DFT results

HSE06 gives Cs2NiSe16 in P42_12 a calculated band gap of 1.9 eV.

HSE06 predicts that CuCdGe3As5 in P1 has a calculated band gap of 0.3 eV.

HSE06 gives BePt4S5 in I-4m2 a calculated band gap of 2.0 eV.

HSE06 predicts that Bi2Sb2TeSe5S2 in Cm has a calculated band gap of 1.2 eV.